| Crystal | Symmetry | Case | observed | Functional | Result |
|---|---|---|---|---|---|
| Cs3AuI2 | Amm2 | - | - | r2SCAN+rVV10, without spin-orbit coupling, averaged at 300 K, over all directions | direction-averaged hole mass 2.15 m_e |
| Cu3Sn | P63/mmc | - | Cu3Sn (phase not stated): formation enthalpy -30.1 kJ/mol, or -0.0781 eV/atom | r2SCAN+rVV10 | E_f 0.01 eV atom⁻¹ |
| Fe2MnAl | I4/mmm | (1 1 2)-oriented surface | - | DFT-r2SCAN | workfunction 4.65 eV |
| Ba5Sr2O5(O2)2 | I4/mmm | - | - | DFT-r2SCAN | εs 29.9 |